Calculated properties

| formula | system | method | remark | activation energy E_a referenced to the adsorbed state [eV] | transition-state energy referenced to the reactants at infinite separation [eV] |
|---|---|---|---|---|---|
| β-Si3N4(0001) (surface groups per nm²: 6.0 Si-H, 6.0 NH) | reaction Si-H* + HfCp(NMe2)3 → Si-Hf(C5H5)(NMe2)2* + HNMe2 (HfCp(NMe2)3 = (cyclopentadienyl)tris(dimethylamido)hafnium), slab cell with a surface area of 1.50 nm² | rev-vdW-DF2//r²SCAN+rVV10 | r2SCAN+rVV10 missed its lab check on barriers; a lower path may exist | 1.83 | 1.16 |